Task: estimate the r2SCAN meta-GGA result for Li4Cd2Si2SeS5Te2 (space group P1) (remark: doubtful: it includes the strain energy of another functional's geometry).
Answer: mixing energy relative to Li2CdSiSe3Te and Li2CdSiS3Te in the Cm structure -0.251 meV per atom